According to SCAN, monoclinic ordered TaSi0.5Ge1.5 (space group Cm) has a density of states within about 0.2 eV of the Fermi energy of 0.266 states/eV per atom.